Computed values

At the r2SCAN+rVV10 level, monoclinic Hf₂Se in C2/m shows a mass density of 11.16 g/cm^3, a decomposition energy ΔEd (compound minus competing phases) of 149 meV per atom, a cohesive energy Ec of 6.17 eV/atom and a DOS(EF) of 0.42 per eV per atom.